Computed values

1. monoclinic Ga₂Se₃, neutral H interstitial, 30-atom host supercell, Se-rich regime: GGA-PBE E_f 1.15 eV